{"compound": "glassy SiO2", "system": "reaction Si-O + HBr → Si-Br + H-O of one molecule with one Si-O bond, for one representative 1.62 Å Si–O bond, attacked Si coordinated by 4 O, leaving O by 2 Si, Si–O–Si angle 128°", "method": "r2SCAN+rVV10", "remark": "barely checked against measurements; a learned potential made the glass; probably about 0.2 eV too low, to judge by coupled cluster on molecules", "transition-state energy (relative to the free gas and the empty glass) [eV]": 1.57, "activation barrier (from the molecule's lowest state beside the bond) [eV]": 0.95}
{"compound": "alpha-gallium nitride", "system": "point defect B_Ga, spin magnetic moments of 1 and 0 μB in charge states +1 and 0, respectively", "method": "r²SCAN", "remark": "one charge would lose its carrier to a band; from an extrapolated curve; such barriers missed their lab check, and real ones can be far lower", "Marcus capture barrier (electron capture at charge +1) [eV]": 0.67, "classical capture barrier from the configuration-coordinate curves (hole capture at charge 0) [eV]": 0.61, "Marcus capture barrier (hole capture at charge 0) [eV]": 0.51}
{"compound": "Al3Hf", "space_group": "No. 139", "system": "anti-site disordering, D0_22 phase, LRO parameter η = 0.75, 1 = fully ordered, 0 = fully disordered", "method": "LDA on PBEsol geometries", "density of states at the Fermi level [states/(eV atom)]": 0.43, "energy above the perfect crystal [eV/atom]": 0.121}
{"compound": "m-hafnium oxide", "system": "point defect P_Hf, spin magnetic moments of 0 and 1 μB in charge states +1 and 0, respectively, metastable in charge state +1", "method": "HSE", "remark": "one charge is never the lowest (negative U); the carrier changes its orbital on the way; one vibration describes it poorly; the host also self-traps holes; from an extrapolated curve; such barriers missed their lab check, and real ones can be far lower", "Marcus capture barrier (hole capture at charge 0) [eV]": 0.00}
{"compound": "reaction Ti(CH3CH(CH3)O)4* → Ti(CH3CH(CH3)O)3(CH3C(CH3)O)* + H* on Si-terminated C54-TiSi2(111)", "method": "harmonic transition-state theory on optB88-vdW//rev-vdW-DF2", "remark": "the same calculation in rev-vdW-DF2 missed its lab check on barriers; DFT didn't follow the whole path", "log10 of the forward rate constant in s⁻¹ (200 °C)": 2.4, "log10 of the forward rate constant in s⁻¹ (300 °C)": 4.2, "log10 of the forward rate constant in s⁻¹ (400 °C)": 5.5, "log10 of the backward rate constant in s⁻¹ (300 °C, per site at unit coverages)": 9.1, "log10 of the reaction probability per collision from the gas (300 °C)": -0.1}
{"compound": "gas-phase reaction Zr(MeCp)(OiPr)3 → Zr(MeCp)H(OiPr)2 + Me2CO", "method": "PBE0-D3(BJ)", "remark": "not checked against measurements", "reaction enthalpy at 298 K [kJ/mol]": 206.5, "reaction entropy at 298 K and 1 bar [J/(mol K)]": 179}
{"compound": "interstitial N at the Si-terminated CoSi2(111)/Ta-terminated WC-type TaN(0001) coincidence interface", "system": "one impurity atom per 0.86 nm², near-coincidence match of 7:12 surface cells, in-plane rotation 10.9°, misfit accommodated by straining TaN -2.2% and -2.2%", "method": "r²SCAN", "remark": "not checked against measurements; an idealized interface, with no sites tried inside the TaN; the conductor would break within itself first", "free-surface segregation energy from an interstitial site in bulk CoSi2 (negative if bound) (solute on the TaN fracture surface) [eV]": -4.32}
{"compound": "monoclinic HfO2(001) slab supported on non-crystalline SiO2", "system": "O atom (bonded to 1 Si at 1.64 Å and 2 Hf at 2.08 to 2.35 Å; at the interface) in a stack", "method": "HSE06 ΔSCF", "remark": "atoms' shifts narrowly missed their lab check; one small model of the interface", "core-level O 1s binding-energy shift (relative to the mean line inside the monoclinic HfO2) [eV]": 1.19}